The chlorine-oxygen complex with each atom occupying its own iridium vacancy in an off-centre position in Ir (Fm3̄m) (supercell of 108 sites, Cl and O 4.36 Å apart on sites 4.72 Å apart, no host atom adjacent to both, 3 Ir around Cl, 3 Ir around O) was studied in r²SCAN, where its shortest oxygen-iridium distance equals 2.00 angstrom and its off-center displacement of O equals 1.15 angstrom.